DFT results

Compound; Case; Theory; Remark; Electric quadrupole coupling constant C_Q of the O-17 nucleus [MHz]
glassy InGaZnO4; "O atom (bonded to 1 In, 1 Ga and 1 Zn; 2.71 Å from the defect) at an O vacancy holding one H (charge +1; as H on metal; the missing O was bonded to 1 Ga and 2 Zn; nearest metals Ga at 1.7 Å, Zn at 2.2 Å, Zn at 2.3 Å, Ga at 3.2 Å and Ga at 3.4 Å)"; LAK on r2SCAN geometries; "such values missed their lab check; a learned potential made the glass"; 2.11